BaHfAs₂O₈ (P-3)
functional: DFT-PBEsol
remark: without LO-TO splitting
ω_max(Γ): 952 cm⁻¹

YAgTe₂ (yttrium silver telluride) (P2/m)
functional: DFT-PBEsol
lowest Γ-point phonon frequency excluding acoustic modes (imaginary reported as negative): 33.61 cm⁻¹

RbKNaSb (rubidium potassium sodium antimonide) (P6₃mc)
functional: BLYP
ΘD (elastic): 154.6 K

SrPdIn (C2/m)
functional: hybrid DFT (HSE06)
heat of formation: -0.70 eV/atom

MgZn₅S₂Se₄ (Cm), under uniaxial strain of -1% in the [001] direction
functional: hybrid DFT (HSE06)
calculated smallest direct gap: 2.774 eV

RbLi₂TeF (P4/mmm)
functional: DFT-PBEsol
reciprocal of the direction-averaged inverse hole effective mass: 0.478 m₀
elastic tensor component C11: 38.74 GPa
elastic tensor component C12: 41.33 GPa
elastic tensor component C13: 4.63 GPa
elastic tensor component C33: 82.79 GPa

K₆F₄BrCl (C2/m)
functional: SevenNet-l3i5 (machine-learned potential)
modulus of rigidity (Hill average): 10.42 GPa
Hill-averaged Young's modulus: 26.52 GPa
highest zone-center phonon frequency of the computed cell: 227.2 cm⁻¹
mixing energy relative to K₃F₂Br and K₃F₂Cl in the Immm structure: 1.298 meV atom⁻¹
isotropic Poisson ratio (VRH): 0.272
longitudinal wave velocity of the polycrystalline aggregate: 3.824 km/s

Mg₂YSi₂ (magnesium yttrium silicide) (P4/mmm), under biaxial strain of +1.6% in the (001) plane
functional: hybrid DFT (HSE06)
lowest Γ-point phonon frequency excluding acoustic modes (imaginary reported as negative): 135.7 cm⁻¹

HgSb2Se2Cl2 (C2/m), +0.8% biaxial strain in the (001) plane
functional: DFT-PBEsol
strain energy per atom: 0.491 meV atom⁻¹
⟨σ∥⟩ (tension positive): 0.354 GPa

intermetallic MgScIrPb (F-43m)
functional: DFT-PBEsol
lowest Γ-point phonon frequency excluding acoustic modes (imaginary reported as negative): 99.87 cm⁻¹

intermetallic Nb₃Mn (Cmmm)
functional: PET-OMat-S (machine-learned potential)
V/N: 16.6 Å^3/atom

MgCdSSe (P3m1), under biaxial strain of +3% in the (0001) plane
functional: DFT-PBEsol
V/N: 26.1 Å^3/atom